First-principles data

According to LDA, rhombohedral C1 Si7 Sn2 in R3m has a V/N of 20 A^3/atom.